- L12 Ni₃Sn in Pm3̄m, No. 221, Fe on the Ni site (FeNi), 1 in 24: PBEsol+DMFT largest paramagnetic-state d-shell local moment at long times 2.120 μB, largest instantaneous d-shell moment m_inst 2.439 μB
- CaMnFeSi2 in I-4m2, Al substituting for Fe, 1 in 5: PBEsol+DMFT largest paramagnetic-state d-shell local moment at long times 2.500 μB, largest instantaneous d-shell moment m_inst 2.931 μB
- LiRuO₃(112̄0) surface in R3c, No. 161, 5.0 Å film: PBEsol+DMFT largest paramagnetic-state d-shell local moment at long times 0.686 μB, largest instantaneous d-shell moment m_inst 1.808 μB, effective mass enhancement 1.629
- RuTeSe in P2/m, No. 10: PBEsol+DMFT largest paramagnetic-state d-shell local moment at long times 0.019 μB, largest instantaneous d-shell moment m_inst 1.364 μB
- Cs₂RuCl₆ (cesium hexachlororuthenate) in Fm3̄m, No. 225: PBEsol+DMFT largest paramagnetic-state d-shell local moment at long times 1.756 μB, largest instantaneous d-shell moment m_inst 2.136 μB
- Sr₂FeNiO₆ in Fm3̄m, No. 225, neutral Ni-on-Fe antisite (NiFe), 40-atom cell: PBEsol+DMFT largest paramagnetic-state d-shell local moment at long times 3.175 μB, largest instantaneous d-shell moment m_inst 3.403 μB
- BaIrRhP₂ in I4̄m2, No. 119: PBEsol+DMFT largest paramagnetic-state d-shell local moment at long times 0.036 μB, largest instantaneous d-shell moment m_inst 1.185 μB, effective mass enhancement 1.017
- NbCrSi(101̄0) surface in P6̄2m, No. 189, 5.7 Å film: PBEsol+DMFT largest paramagnetic-state d-shell local moment at long times 2.193 μB, largest instantaneous d-shell moment m_inst 2.887 μB
- Al2MnWO8 in Cmmm, Cd substituting for Al, 1 in 4: PBEsol+DMFT largest paramagnetic-state d-shell local moment at long times 2.963 μB, largest instantaneous d-shell moment m_inst 3.175 μB
- TiW₂Mn(100) surface in P4/nmm, No. 129, 4.3 Å film: PBEsol+DMFT largest paramagnetic-state d-shell local moment at long times 2.379 μB, largest instantaneous d-shell moment m_inst 2.962 μB
- Ti₂Cr₂GaS₈ in Imm2, No. 44: PBEsol+DMFT largest paramagnetic-state d-shell local moment at long times 3.000 μB, largest instantaneous d-shell moment m_inst 3.248 μB
- ZnMnAsO in P4mm, neutral As interstitial, 32-atom cell: PBEsol+DMFT largest paramagnetic-state d-shell local moment at long times 4.658 μB, largest instantaneous d-shell moment m_inst 4.693 μB
- Y₂CrAgC in P4/mmm, No. 123: PBEsol+DMFT largest paramagnetic-state d-shell local moment at long times 2.570 μB, largest instantaneous d-shell moment m_inst 3.010 μB
- Ta₂NbGa₂ in P4/mbm, No. 127: PBEsol+DMFT largest paramagnetic-state d-shell local moment at long times 0.000 μB, largest instantaneous d-shell moment m_inst 1.718 μB, effective mass enhancement 1.037
- CoCuAl in P21/m, (100) surface, 7.7 Å film: PBEsol+DMFT largest paramagnetic-state d-shell local moment at long times 1.065 μB, largest instantaneous d-shell moment m_inst 1.609 μB, effective mass enhancement 3.168
- WFePt2 in P4/mmm: PBEsol+DMFT largest paramagnetic-state d-shell local moment at long times 2.580 μB, largest instantaneous d-shell moment m_inst 2.768 μB
- MoIrCo2 in P4/mmm: PBEsol+DMFT largest paramagnetic-state d-shell local moment at long times 0.322 μB, largest instantaneous d-shell moment m_inst 1.761 μB
- Ba₂TiRuO₆ in I4/mmm, No. 139, neutral O self-interstitial (Oᵢ), 30-atom cell: PBEsol+DMFT largest paramagnetic-state d-shell local moment at long times 1.660 μB, largest instantaneous d-shell moment m_inst 2.041 μB
- MoMnCo₂ in P4/mmm, No. 123, Mg on the Mn site (MgMn), 1 in 8: PBEsol+DMFT largest paramagnetic-state d-shell local moment at long times 0.949 μB, largest instantaneous d-shell moment m_inst 2.198 μB
- inverse Heusler Mn2CoGe in F-43m: PBEsol+DMFT largest paramagnetic-state d-shell local moment at long times 2.793 μB, largest instantaneous d-shell moment m_inst 3.113 μB
- Sr₂MnO₃Cl in P4/nmm, No. 129: PBEsol+DMFT largest paramagnetic-state d-shell local moment at long times 3.849 μB, largest instantaneous d-shell moment m_inst 3.932 μB
- CaMg₂MnSe₄ in Fmmm, No. 69, neutral vacancy on the Ca sublattice (VCa), 32-atom cell: PBEsol+DMFT largest paramagnetic-state d-shell local moment at long times 4.773 μB, largest instantaneous d-shell moment m_inst 4.796 μB
- VPd₅(010) surface in Cmmm, No. 65, 11.4 Å film: PBEsol+DMFT largest paramagnetic-state d-shell local moment at long times 1.067 μB, largest instantaneous d-shell moment m_inst 2.145 μB, effective mass enhancement 1.737
- CaCo₆Sb₄ in P6̄m2, No. 187: PBEsol+DMFT largest paramagnetic-state d-shell local moment at long times 0.260 μB, largest instantaneous d-shell moment m_inst 1.393 μB